Simulation summary

* Bi2Sb2SeSTe4, Pb on the Sb site (site 2 of 2) in a sheet, substituted fraction x = 1/4: PBE cell parameter a 4.279 Å, b 7.414 Å, separation of the outermost nuclei along the surface normal 7.451 Å, average distance from the dopant site to its 6 nearest neighbors 3.192 Å, per-atom area change ΔA/A0 0.490 %
* monoclinic GeSi5 in P2/m, N on the Ge site, substituted fraction x = 1/4: PET-OMat-S (machine-learned potential) substitution energy 0.9 eV
* monoclinic NbW2Mo3(100) surface in C2/m, 14.2 Å slab: PBEsol D(E) averaged from about 0.2 eV below to about 0.2 eV above EF 0.695 states/eV per atom
* rhombohedral PtAu(10-10) surface in R-3m, 4.9 Å slab: r2SCAN E_vac − EF 5.7 eV
* monoclinic Cd4MnS5 in Cm, neutral Cd vacancy defect (site 1 of 4), 30-atom supercell, elemental reference states: PBEsol E_f 2.7 eV
* orthorhombic Ag2CuSn in Pmm2: r2SCAN (remark: doubtful: it includes the strain energy of another functional's geometry) heat of formation 0.1 eV atom⁻¹
* rhombohedral ScBiAlGaO6 in R3: B3LYP (remark: doubtful: it includes the strain energy of another functional's geometry) energy of mixing ΔE_mix (reference states: ScBiAl2O6 and ScBiGa2O6, both in space group R3) 9.302 meV atom⁻¹
* Si2CGe in Pmm2, Co substituting for Si (next to 2 Ge and 2 Si), 1 in 16: PBE average distance from the dopant site to its 4 nearest neighbors 2.326 Å, relative change in mean atomic volume -6.121 %